compound  system  theory  remark  ¹⁷O quadrupolar coupling constant C_Q [MHz]
InGaZnO4 (amorphous, quench rate = 3 K/ps)  O atom (bonded to 1 In, 1 Ga and 1 Zn at 1.82 to 2.05 Å), defect-free, quenched sample 7  r2SCAN with semicore states  such values missed their lab check; a learned potential made the glass  4.76